First-principles data

Crystal, Case, Method, Remark, Typical N–N NN distance [Å], Representative nearest-Al distance for N atoms [Å], Representative nearest-Ru distance for N atoms [Å], Typical Al–Al NN distance [Å], Representative nearest-Ru distance for Al atoms [Å], Typical Ru–Ru NN distance [Å]
amorphous Ru54Al36N10, melt-quenched, DFT (PBEsol), a learned potential made the glass, 2.93, 1.97, 1.99, 2.69, 2.48, 2.55